DFT-PBE gives M-YTaO₄ a smallest separation between any tantalum atom and another atom of 1.873 Å.